orthorhombic ordered Sn0.5Si0.5O2 [Cmmm, orthorhombic], neutral fluorine at an interstitial site (F(i)), 24-atom supercell, referenced to the pure elements / DFT (PBEsol) / E_f: 1.3 eV